First-principles data

At the r2SCAN-D4//PBE0-D3(BJ) level, the gas-phase reaction Zn(NMe2)2 + HF → ZnF(NMe2) + HNMe2 (remark: not checked against measurements) shows an enthalpy change of the reaction at 298 K of -59.2 kJ/mol.